Computed values

| Crystal | Symmetry | Theory | Result |
|---|---|---|---|
| BaSr4Ca3 | P4/mmm | r2SCAN | Ba 5p orbital occupancy per atom 6.0; E_F-referenced center of mass of the occupied Ba 5p partial DOS -14.60 eV |
| Mg8In5Ga | I-4 | r2SCAN | volume-normalized absorption cross section of a small nanosphere in water (400–700 nm) 6.7 μm²/μm³; volume-normalized absorption cross section of a small nanosphere in water (700–1350 nm) 1.6 μm²/μm³ |
| Sc8Te4Se3S | R-3m | r2SCAN | Se 4p orbital occupancy per atom 4.7; E_F-referenced center of mass of the occupied Se 4p partial DOS -5.33 eV; S 3p orbital occupancy per atom 4.6; E_F-referenced center of mass of the occupied S 3p partial DOS -5.93 eV |
| AgCrP2S6 | P2/c | r2SCAN+rVV10 shifted to the HSE06 gap | long-wavelength refractive index 2.69; electronic dielectric constant 7.24; refractive index at 589 nm 3.07; long-wavelength birefringence 0.438; birefringence at 589 nm 0.749; direct absorption onset at α = 1 μm⁻¹ 2.37 eV |